{"compound": "Au2CuSn", "space_group": "Fm-3m", "method": "SevenNet-0 (machine-learned potential)", "lowest q = 0 optical phonon frequency ν_opt (minus sign if imaginary) [cm^-1]": 54.38}
{"compound": "UCu₂Ge₂", "space_group": "P4/nmm", "method": "PET-OMat-S (machine-learned potential)", "lowest q = 0 optical phonon frequency ν_opt (minus sign if imaginary) [cm^-1]": 35.75}
{"compound": "CsHgNO₃Cl₂", "space_group": "P6₃/mmc", "method": "MACE-MPA-0 (machine-learned potential)", "lowest q = 0 optical phonon frequency ν_opt (minus sign if imaginary) [cm^-1]": -59.95}
{"compound": "La₄Zn₂In", "space_group": "R3̄m", "method": "DFT-HSE06", "lowest q = 0 optical phonon frequency ν_opt (minus sign if imaginary) [cm^-1]": 30.50}
{"compound": "MnPt₂Sn", "space_group": "Fm3̄m", "method": "DFT-PBEsol", "lowest q = 0 optical phonon frequency ν_opt (minus sign if imaginary) [cm^-1]": 64.29}
{"compound": "BaPtSi₃", "space_group": "I4mm", "system": "(001) biaxial strain, ε = -4.5%", "method": "DFT-HSE06", "lowest q = 0 optical phonon frequency ν_opt (minus sign if imaginary) [cm^-1]": 129.0}
{"compound": "ScPd₅Ge₂", "space_group": "Immm", "method": "PET-OMat-S (machine-learned potential)", "lowest q = 0 optical phonon frequency ν_opt (minus sign if imaginary) [cm^-1]": 61.85}
{"compound": "Fe₂NiPtGe₈", "space_group": "Immm", "method": "SevenNet-l3i5 (machine-learned potential)", "lowest q = 0 optical phonon frequency ν_opt (minus sign if imaginary) [cm^-1]": -48.29}